Relaxed structures from a DFT study of TiCpCl3 adsorbed on Si-terminated C54-TiSi2(111) precovered with 3.7 N(CH3)2 per nm²

They can include metastable forms and reference structures, such as a clean host or a free molecule. Learned potentials proposed many of the starting structures, and made any amorphous part.

A slab (C15Cl3H35N5Si48Ti25, net moment 0.3 μB), relaxed in rev-vdW-DF2 with the first 30 atoms held:
131
Lattice="11.8869 0 0 -3.2621 11.4608 0 0 0 27.5" pbc="T T F"
Si 0.07 2.651 6
Si 6.014 2.651 6
Si 2.945 6.471 6
Si 8.889 6.471 6
Si -0.123 10.292 6
Si 5.82 10.292 6
Si 3.042 1.896 6.934
Si 8.986 1.896 6.934
Si -0.026 5.716 6.934
Si 5.917 5.716 6.934
Si 2.849 9.536 6.934
Si 8.792 9.536 6.934
Ti 5.072 0.384 7.256
Ti 11.016 0.384 7.256
Ti 2.004 4.204 7.256
Ti 7.947 4.204 7.256
Ti -1.065 8.024 7.256
Ti 4.879 8.024 7.256
Ti -0.968 3.448 8.19
Ti 4.975 3.448 8.19
Ti 1.907 7.269 8.19
Ti 7.85 7.269 8.19
Ti -1.162 11.089 8.19
Ti 4.782 11.089 8.19
Si 1.062 1.936 8.512
Si 7.005 1.936 8.512
Si 3.937 5.757 8.512
Si 9.88 5.757 8.512
Si 0.868 9.577 8.512
Si 6.812 9.577 8.512
Si 4 1.213 9.449
Si 6.857 5.023 9.445
Si 3.796 8.837 9.446
Si 9.931 1.201 9.452
Si 0.915 5.014 9.452
Si -2.151 8.849 9.454
Si 2.923 3.456 9.741
Si 8.869 3.456 9.722
Si -0.143 7.265 9.703
Si 5.797 7.278 9.741
Si 2.735 11.093 9.71
Si 8.663 11.101 9.737
Si -0.226 10.339 10.532
Si -0.044 2.728 10.586
Si 5.908 2.704 10.587
Si 2.838 6.543 10.562
Si 8.764 6.51 10.574
Si 5.702 10.366 10.564
Ti 1.999 1.174 11.126
Ti 7.941 1.198 11.134
Ti -1.079 5.033 11.145
Ti 4.864 5.003 11.12
Ti 1.801 8.826 11.094
Ti 7.728 8.804 11.109
Ti 4.986 0.415 11.873
Ti 7.825 4.194 11.897
Ti -1.162 8.028 11.869
Ti 10.909 0.387 12.006
Ti 1.917 4.191 12.008
Ti 4.769 8.024 11.999
Si -2.258 10.312 12.149
Si 4.002 2.7 12.194
Si 9.888 2.76 12.235
Si 6.842 6.508 12.203
Si 0.873 6.562 12.187
Si 3.735 10.395 12.204
Si 0.336 2.346 12.943
Si 3.185 6.181 12.915
Si 6.052 9.999 12.909
Si 0.05 10.224 12.892
Si 9.12 6.333 13.121
Si 6.282 2.484 13.188
N 1.175 3.444 14.109
N 3.936 7.315 14.108
N 6.91 11.039 14.103
H 2.294 8.666 14.214
H 8.593 0.978 14.329
H -0.447 4.805 14.311
H 8.339 9.489 14.426
H 2.658 1.955 14.485
H 5.447 5.886 14.533
H -0.676 7.444 14.665
H 4.806 0.709 14.843
C 9.387 0.513 14.927
N 6.332 2.16 14.905
C 0.361 4.374 14.915
N 9.327 6.507 14.859
C 3.07 8.24 14.863
C 2.187 2.81 14.989
C 4.905 6.699 15.034
C 7.89 10.337 14.962
H 2.972 3.544 15.24
H 7.946 3.457 15.243
H 10.048 1.299 15.328
H 1.002 5.192 15.287
H 3.677 9.069 15.267
H 8.692 11.029 15.263
H 7.491 5.639 15.378
C -1.457 7.265 15.424
H 5.635 7.458 15.365
C 5.488 1.183 15.566
H 2.583 7.714 15.706
C 7.209 2.872 15.812
H -0.079 3.848 15.784
C 8.327 6.169 15.849
H -1.783 8.253 15.802
H 5.665 11.441 15.782
H 1.713 2.455 15.918
H 4.388 6.288 15.923
H 7.391 9.96 15.876
H 6.097 0.377 16.027
H -0.996 6.714 16.268
H 7.928 7.08 16.344
H 4.882 1.643 16.368
Cl -0.62 10.777 16.415
H 7.758 2.168 16.467
H 6.644 3.559 16.474
H 8.751 5.52 16.64
Cl -0.037 1.172 17.799
H 9.036 8.866 18.307
Ti 1.855 0.075 18.4
H -0.179 8.756 18.634
Cl 3.284 1.748 18.889
C -2.275 9.429 19.038
C -0.865 9.37 19.21
C -2.785 10.393 19.945
H 8.063 10.697 20.034
C -0.506 10.303 20.212
H 0.504 10.536 20.538
C -1.694 10.941 20.663
H 1.516 0.283 21.395

A slab (C15Cl3H35N5Si48Ti25, net moment 0.3 μB), relaxed in rev-vdW-DF2 with the first 30 atoms held:
131
Lattice="11.8869 0 0 -3.2621 11.4608 0 0 0 27.5" pbc="T T F"
Si 0.07 2.651 6
Si 6.014 2.651 6
Si 2.945 6.471 6
Si 8.889 6.471 6
Si -0.123 10.292 6
Si 5.82 10.292 6
Si 3.042 1.896 6.934
Si 8.986 1.896 6.934
Si -0.026 5.716 6.934
Si 5.917 5.716 6.934
Si 2.849 9.536 6.934
Si 8.792 9.536 6.934
Ti 5.072 0.384 7.256
Ti 11.016 0.384 7.256
Ti 2.004 4.204 7.256
Ti 7.947 4.204 7.256
Ti -1.065 8.024 7.256
Ti 4.879 8.024 7.256
Ti -0.968 3.448 8.19
Ti 4.975 3.448 8.19
Ti 1.907 7.269 8.19
Ti 7.85 7.269 8.19
Ti -1.162 11.089 8.19
Ti 4.782 11.089 8.19
Si 1.062 1.936 8.512
Si 7.005 1.936 8.512
Si 3.937 5.757 8.512
Si 9.88 5.757 8.512
Si 0.868 9.577 8.512
Si 6.812 9.577 8.512
Si 4 1.212 9.449
Si 6.857 5.024 9.445
Si 3.796 8.838 9.446
Si 9.93 1.201 9.452
Si 0.915 5.014 9.452
Si -2.151 8.85 9.454
Si 2.923 3.457 9.741
Si 8.868 3.456 9.72
Si -0.142 7.265 9.703
Si 5.797 7.278 9.741
Si 2.735 11.093 9.71
Si 8.663 11.1 9.737
Si -0.227 10.338 10.533
Si -0.045 2.728 10.583
Si 5.907 2.703 10.585
Si 2.841 6.544 10.564
Si 8.765 6.513 10.575
Si 5.701 10.366 10.565
Ti 1.997 1.173 11.125
Ti 7.939 1.198 11.134
Ti -1.079 5.034 11.147
Ti 4.866 5.002 11.12
Ti 1.801 8.826 11.094
Ti 7.726 8.805 11.108
Ti 4.987 0.415 11.873
Ti 7.822 4.191 11.895
Ti -1.157 8.029 11.871
Ti 10.909 0.387 12.004
Ti 1.918 4.19 12.009
Ti 4.771 8.024 12
Si 4 2.699 12.191
Si 9.886 2.759 12.232
Si 6.845 6.508 12.202
Si 0.878 6.561 12.185
Si -2.258 10.311 12.152
Si 3.735 10.395 12.205
Si 0.33 2.351 12.938
Si 3.191 6.177 12.918
Si 6.053 10 12.911
Si 0.052 10.229 12.894
Si 9.128 6.308 13.113
Si 6.279 2.486 13.186
N 1.178 3.435 14.111
N 3.939 7.316 14.108
N 6.912 11.044 14.101
H 2.293 8.661 14.213
H 8.603 0.992 14.33
H -0.432 4.807 14.322
H 8.333 9.485 14.432
H 2.654 1.935 14.465
H 5.458 5.894 14.536
H -0.647 7.424 14.619
N 9.348 6.509 14.84
C 9.392 0.519 14.927
H 4.804 0.732 14.88
N 6.332 2.182 14.911
C 0.372 4.366 14.924
C 3.07 8.239 14.862
C 2.182 2.781 14.983
C 4.912 6.706 15.036
C 7.892 10.341 14.963
H 2.97 3.51 15.249
H 7.954 3.477 15.221
H 8.7 11.031 15.249
H 10.058 1.299 15.333
H 1.019 5.177 15.3
H 3.674 9.07 15.265
H 7.504 5.672 15.381
C -1.425 7.269 15.387
H 5.639 7.468 15.366
C 5.475 1.235 15.592
H 2.584 7.713 15.706
C 7.219 2.9 15.803
H -0.073 3.839 15.788
C 8.351 6.192 15.844
H -1.743 8.262 15.753
H 5.667 11.445 15.779
H 1.703 2.407 15.904
H 4.397 6.296 15.925
H 7.399 9.976 15.883
H 6.069 0.45 16.104
H -0.968 6.731 16.24
H 7.981 7.108 16.344
H 4.847 1.733 16.359
Cl -0.565 10.74 16.431
H 7.771 2.203 16.462
H 6.663 3.601 16.459
H 8.776 5.537 16.63
Cl 0.097 1.21 17.866
Ti -1.666 11.052 18.389
Cl 8.954 9.186 18.523
H 3.834 1.601 18.758
H 1.302 10.471 18.818
C 3.366 0.821 19.354
C 0.491 10.914 19.387
C 2.229 0.974 20.189
C -0.411 10.224 20.229
H 1.674 1.894 20.349
H -0.419 9.154 20.419
C -1.36 11.162 20.721
H -2.213 10.932 21.354

A slab (C15Cl3H35N5Si48Ti25, net moment 0.3 μB), relaxed in rev-vdW-DF2 with the first 30 atoms held:
131
Lattice="11.8869 0 0 -3.2621 11.4608 0 0 0 27.5" pbc="T T F"
Si 0.07 2.651 6
Si 6.014 2.651 6
Si 2.945 6.471 6
Si 8.889 6.471 6
Si -0.123 10.292 6
Si 5.82 10.292 6
Si 3.042 1.896 6.934
Si 8.986 1.896 6.934
Si -0.026 5.716 6.934
Si 5.917 5.716 6.934
Si 2.849 9.536 6.934
Si 8.792 9.536 6.934
Ti 5.072 0.384 7.256
Ti 11.016 0.384 7.256
Ti 2.004 4.204 7.256
Ti 7.947 4.204 7.256
Ti -1.065 8.024 7.256
Ti 4.879 8.024 7.256
Ti -0.968 3.448 8.19
Ti 4.975 3.448 8.19
Ti 1.907 7.269 8.19
Ti 7.85 7.269 8.19
Ti -1.162 11.089 8.19
Ti 4.782 11.089 8.19
Si 1.062 1.936 8.512
Si 7.005 1.936 8.512
Si 3.937 5.757 8.512
Si 9.88 5.757 8.512
Si 0.868 9.577 8.512
Si 6.812 9.577 8.512
Si 4 1.212 9.449
Si 6.857 5.023 9.445
Si 3.796 8.837 9.446
Si 9.93 1.2 9.452
Si 0.915 5.014 9.452
Si -2.151 8.849 9.454
Si 2.923 3.456 9.741
Si 8.868 3.455 9.72
Si -0.142 7.265 9.703
Si 5.797 7.278 9.741
Si 2.736 11.093 9.71
Si 8.663 11.1 9.737
Si -0.227 10.338 10.532
Si -0.045 2.728 10.583
Si 5.907 2.702 10.586
Si 2.841 6.544 10.564
Si 8.765 6.513 10.575
Si 5.701 10.366 10.565
Ti 1.998 1.173 11.125
Ti 7.94 1.198 11.134
Ti -1.079 5.033 11.147
Ti 4.866 5.002 11.12
Ti 1.801 8.826 11.094
Ti 7.726 8.805 11.108
Ti 4.988 0.415 11.873
Ti 7.822 4.19 11.895
Ti -1.157 8.029 11.871
Ti 10.909 0.386 12.005
Ti 1.919 4.19 12.009
Ti 4.771 8.023 12
Si 4.001 2.699 12.191
Si 9.886 2.758 12.232
Si 6.845 6.507 12.202
Si 0.878 6.56 12.185
Si -2.257 10.311 12.152
Si 3.735 10.395 12.206
Si 0.331 2.349 12.939
Si 3.191 6.176 12.918
Si 6.053 10 12.912
Si 0.052 10.229 12.893
Si 9.129 6.304 13.112
Si 6.278 2.486 13.187
N 1.179 3.432 14.111
N 3.938 7.315 14.108
N 6.913 11.041 14.102
H 2.291 8.659 14.212
H 8.606 0.992 14.332
H -0.431 4.804 14.324
H 8.334 9.483 14.432
H 2.657 1.934 14.464
H 5.458 5.895 14.536
H -0.645 7.416 14.619
N 9.349 6.502 14.839
C 9.393 0.517 14.929
H 4.796 0.739 14.88
N 6.329 2.183 14.913
C 0.374 4.363 14.924
C 3.069 8.238 14.861
C 2.185 2.779 14.982
C 4.912 6.707 15.036
C 7.892 10.337 14.964
H 2.973 3.509 15.247
H 7.955 3.473 15.225
H 10.061 1.294 15.337
H 1.021 5.175 15.3
H 3.672 9.07 15.264
H 8.699 11.028 15.253
H 7.503 5.668 15.378
C -1.424 7.261 15.386
H 5.639 7.469 15.365
C 5.474 1.233 15.592
H 2.583 7.712 15.706
C 7.22 2.896 15.806
H -0.07 3.836 15.79
C 8.35 6.187 15.842
H -1.741 8.253 15.753
H 5.666 11.443 15.78
H 1.707 2.405 15.903
H 4.398 6.297 15.926
H 7.398 9.97 15.883
H 6.071 0.44 16.09
H -0.968 6.722 16.24
H 7.981 7.105 16.34
H 4.855 1.725 16.369
Cl -0.552 10.708 16.392
H 7.771 2.196 16.462
H 6.666 3.596 16.465
H 8.774 5.533 16.629
Cl 0.144 1.189 17.868
Ti -1.61 11.031 18.374
Cl 9.026 9.159 18.536
H 1.435 11.356 18.503
H 3.227 2.084 19.049
C 0.599 11.406 19.194
C 3.089 1.097 19.482
H 0.374 9.279 19.851
C 0.043 10.313 19.905
C 2.058 0.719 20.387
C -1.069 10.794 20.65
H 1.277 1.37 20.768
H -1.729 10.192 21.267

A slab (C15Cl3H35N5Si48Ti25, net moment 0.4 μB), relaxed in rev-vdW-DF2 with the first 30 atoms held:
131
Lattice="11.8869 0 0 -3.2621 11.4608 0 0 0 27.5" pbc="T T F"
Si 0.07 2.651 6
Si 6.014 2.651 6
Si 2.945 6.471 6
Si 8.889 6.471 6
Si -0.123 10.292 6
Si 5.82 10.292 6
Si 3.042 1.896 6.934
Si 8.986 1.896 6.934
Si -0.026 5.716 6.934
Si 5.917 5.716 6.934
Si 2.849 9.536 6.934
Si 8.792 9.536 6.934
Ti 5.072 0.384 7.256
Ti 11.016 0.384 7.256
Ti 2.004 4.204 7.256
Ti 7.947 4.204 7.256
Ti -1.065 8.024 7.256
Ti 4.879 8.024 7.256
Ti -0.968 3.448 8.19
Ti 4.975 3.448 8.19
Ti 1.907 7.269 8.19
Ti 7.85 7.269 8.19
Ti -1.162 11.089 8.19
Ti 4.782 11.089 8.19
Si 1.062 1.936 8.512
Si 7.005 1.936 8.512
Si 3.937 5.757 8.512
Si 9.88 5.757 8.512
Si 0.868 9.577 8.512
Si 6.812 9.577 8.512
Si 3.977 1.199 9.447
Si 9.944 1.202 9.445
Si 0.91 5.021 9.435
Si 6.868 5.025 9.434
Si -2.151 8.838 9.448
Si 3.792 8.85 9.452
Si 2.915 3.464 9.696
Si 8.865 3.455 9.738
Si -0.149 7.277 9.737
Si 5.791 7.28 9.732
Si 2.717 11.097 9.721
Si 8.68 11.089 9.712
Si 5.713 10.304 10.545
Si -0.041 2.688 10.579
Si 5.919 2.711 10.564
Si 2.867 6.549 10.617
Si 8.804 6.551 10.575
Si -0.252 10.371 10.585
Ti 7.942 1.147 11.094
Ti 1.978 1.2 11.108
Ti -1.07 4.981 11.116
Ti 4.891 5.007 11.082
Ti 1.768 8.826 11.089
Ti 7.734 8.818 11.112
Ti 10.946 0.411 11.879
Ti 1.87 4.148 11.887
Ti 4.937 0.395 11.967
Ti 7.859 4.171 12.018
Ti -1.141 8.016 12.021
Ti 4.753 8.027 11.983
Si 0.927 6.493 12.135
Si 3.68 10.326 12.134
Si 3.968 2.74 12.152
Si 9.917 2.677 12.151
Si 6.843 6.54 12.151
Si -2.195 10.375 12.196
Si 6.317 2.278 12.907
Si 9.172 6.136 12.928
Si 0.183 9.978 12.944
Si 5.997 10.275 12.914
Si 3.345 5.958 12.965
Si 0.266 2.572 13.207
N 0.816 11.28 14.05
H 2.186 0.801 14.103
N 7.18 3.272 14.133
N -1.952 7.276 14.113
N 3.92 7.274 14.088
H 2.023 8.229 14.225
H 8.274 8.601 14.237
H 8.697 1.79 14.366
H 5.515 4.521 14.462
H -0.382 5.893 14.517
H 5.893 6.604 14.515
H 2.734 10.505 14.562
C 3.066 0.644 14.736
C 8.221 2.595 14.941
C 2.838 7.894 14.879
C 9.061 8.185 14.879
H 10.838 0.773 14.996
H 3.501 1.628 14.983
N 0.244 2.436 14.955
C 6.354 4.096 15.025
C -0.967 6.667 15.033
C 5.039 7.052 15.028
C 1.894 11.027 15.027
H 8.996 3.327 15.229
H 1.557 4.059 15.198
H -2.228 9.021 15.283
H 5.528 0.536 15.401
H 6.963 4.913 15.448
H -0.275 7.445 15.401
H 5.352 8.028 15.433
H 3.246 8.745 15.438
H 2.434 7.171 15.614
H 2.75 0.152 15.676
C 11.416 1.408 15.684
H 8.589 7.648 15.724
C 1.004 3.329 15.81
H 7.774 2.159 15.851
H 5.957 3.489 15.861
H -1.478 6.211 15.902
H 4.728 6.406 15.872
H 1.524 10.447 15.894
H 0.227 0.749 16.243
Cl 5.329 10.646 16.339
H 10.713 1.849 16.419
H 1.734 2.774 16.433
H 0.337 3.885 16.501
Cl 6.415 1.257 18.201
Cl 2.859 9.178 18.398
Ti 4.399 10.831 18.409
H 10.483 0.523 18.561
H 6.988 9.306 18.747
C 6.545 11.449 19.224
C 6.42 10.034 19.321
C 8.851 0.571 20.087
H 8.66 1.633 20.204
C 5.388 9.748 20.249
H 5.024 8.761 20.516
C 4.863 10.984 20.713
H 4.024 11.108 21.392

A slab (C15Cl3H35N5Si48Ti25, net moment 0.3 μB), relaxed in rev-vdW-DF2 with the first 30 atoms held:
131
Lattice="11.8869 0 0 -3.2621 11.4608 0 0 0 27.5" pbc="T T F"
Si 0.07 2.651 6
Si 6.014 2.651 6
Si 2.945 6.471 6
Si 8.889 6.471 6
Si -0.123 10.292 6
Si 5.82 10.292 6
Si 3.042 1.896 6.934
Si 8.986 1.896 6.934
Si -0.026 5.716 6.934
Si 5.917 5.716 6.934
Si 2.849 9.536 6.934
Si 8.792 9.536 6.934
Ti 5.072 0.384 7.256
Ti 11.016 0.384 7.256
Ti 2.004 4.204 7.256
Ti 7.947 4.204 7.256
Ti -1.065 8.024 7.256
Ti 4.879 8.024 7.256
Ti -0.968 3.448 8.19
Ti 4.975 3.448 8.19
Ti 1.907 7.269 8.19
Ti 7.85 7.269 8.19
Ti -1.162 11.089 8.19
Ti 4.782 11.089 8.19
Si 1.062 1.936 8.512
Si 7.005 1.936 8.512
Si 3.937 5.757 8.512
Si 9.88 5.757 8.512
Si 0.868 9.577 8.512
Si 6.812 9.577 8.512
Si 4 1.212 9.449
Si 6.857 5.024 9.445
Si 3.796 8.838 9.446
Si 9.93 1.201 9.452
Si 0.915 5.014 9.452
Si -2.151 8.85 9.454
Si 2.923 3.457 9.741
Si 8.868 3.456 9.72
Si -0.142 7.265 9.704
Si 5.797 7.278 9.741
Si 2.735 11.093 9.71
Si 8.663 11.1 9.736
Si -0.226 10.338 10.533
Si -0.045 2.728 10.582
Si 5.907 2.702 10.585
Si 2.841 6.544 10.565
Si 8.765 6.513 10.574
Si 5.701 10.366 10.565
Ti 1.997 1.173 11.125
Ti 7.939 1.198 11.134
Ti -1.079 5.033 11.147
Ti 4.866 5.002 11.12
Ti 1.801 8.826 11.094
Ti 7.726 8.805 11.108
Ti 4.987 0.415 11.873
Ti 7.823 4.191 11.894
Ti -1.157 8.029 11.871
Ti 10.909 0.387 12.004
Ti 1.918 4.19 12.009
Ti 4.771 8.024 12
Si 4 2.699 12.192
Si 9.885 2.759 12.231
Si 6.845 6.508 12.202
Si 0.878 6.561 12.185
Si -2.258 10.311 12.151
Si 3.736 10.395 12.206
Si 0.328 2.351 12.938
Si 3.191 6.177 12.918
Si 6.053 10 12.912
Si 0.052 10.229 12.895
Si 9.129 6.307 13.112
Si 6.279 2.486 13.185
N 1.176 3.432 14.113
N 3.94 7.316 14.108
N 6.914 11.044 14.1
H 2.293 8.66 14.213
H 8.605 0.992 14.33
H -0.432 4.807 14.324
H 8.334 9.485 14.431
H 2.65 1.93 14.465
H 5.459 5.894 14.535
H -0.647 7.424 14.618
N 9.348 6.507 14.839
C 9.393 0.519 14.927
H 4.799 0.736 14.876
N 6.331 2.182 14.909
C 0.371 4.364 14.925
C 3.071 8.238 14.862
C 2.178 2.775 14.985
C 4.914 6.707 15.035
C 7.894 10.341 14.962
H 7.958 3.47 15.222
H 8.703 11.031 15.248
H 10.059 1.298 15.333
H 2.966 3.502 15.254
H 1.019 5.174 15.303
H 3.675 9.069 15.266
H 7.506 5.667 15.379
C -1.427 7.271 15.385
H 5.64 7.469 15.365
C 5.464 1.244 15.591
H 2.585 7.712 15.706
H -1.746 8.264 15.749
C 7.219 2.898 15.803
H -0.075 3.837 15.789
C 8.351 6.188 15.842
H 5.668 11.445 15.778
H 1.697 2.398 15.903
H 4.399 6.296 15.925
H 7.402 9.977 15.882
H 6.051 0.462 16.116
H -0.97 6.735 16.241
H 4.83 1.751 16.345
H 7.978 7.103 16.342
H 7.766 2.199 16.464
H 6.664 3.602 16.456
Cl -0.544 10.723 16.471
H 8.778 5.535 16.628
Cl 0.089 1.195 17.873
Ti -1.686 11.021 18.406
Cl 8.902 9.178 18.497
H 4.261 1.015 18.623
C 3.562 0.533 19.301
H 0.97 9.858 19.253
C 0.283 10.61 19.633
C 2.467 1.15 19.946
H 2.174 2.192 19.852
C -0.82 10.379 20.493
C 1.765 0.153 20.677
H -1.126 9.419 20.896
H 0.846 0.303 21.237
